DFT results

4H-SiC (P63mc), vacancy of C, in its lowest form at each charge by HSE06 (remark: it may have changed its form; not checked against measurements) -> defect level E(+2/+1) − E_v, (001) biaxial strain of -2% 1.430 eV
hexagonal GaN, Au at the Ga position, energetically preferred configuration in each charge state by HSE06 (remark: it may have changed its form; not checked against measurements) -> defect level E(+1/0) − E_v, (001) biaxial strain of -2% 0.636 eV